Computed values

r²SCAN-D4//ωB97X-D3(BJ) predicts that BHBr2 → BHBr + Br (gas phase) (remark: not checked against measurements) has a bond dissociation energy D_0 of 4.32 eV.

PBE0-D3(BJ)//ωB97X-D3(BJ) predicts that the gas-phase dissociation Mo(tBu)Cl5 → MoCl5 + tBu (remark: not checked against measurements; the neutral has a lower form) has a bond dissociation energy D_0 of 0.08 eV.

PBE0-D3(BJ)//ωB97X-D3(BJ) predicts that the gas-phase dissociation Zn(NEt2) → Zn + NEt2 (remark: not checked against measurements) has a bond dissociation energy D_0 of 0.42 eV.

ωB97M-V//ωB97X-D3(BJ) gives TiF2(NH2) → TiF2 + NH2 (gas phase) (remark: not checked against measurements) a bond dissociation energy D_0 of 4.07 eV.

B2GP-PLYP-D3(BJ)//ωB97X-D3(BJ) predicts that the gas-phase dissociation Ta(NtBu)(NEt2)2 → Ta(NEt2)2 + NtBu (remark: not checked against measurements) has a bond dissociation energy D_0 of 6.17 eV.

PBE0-D3(BJ)//ωB97X-D3(BJ) predicts that the gas-phase dissociation InMe(NMe2)2 → InMe(NMe2) + NMe2 (remark: not checked against measurements) has a bond dissociation energy D_0 of 2.32 eV.

CCSD(T)//ωB97X-D3(BJ) predicts that the gas-phase dissociation BEt2Cl → BEtCl + C2H5 (remark: not checked against measurements) has a bond dissociation energy D_0 of 4.33 eV.

r²SCAN-D4//ωB97X-D3(BJ) gives the gas-phase dissociation SeH(iPr) → Se(iPr) + H (remark: not checked against measurements) a bond dissociation energy D_0 of 3.17 eV.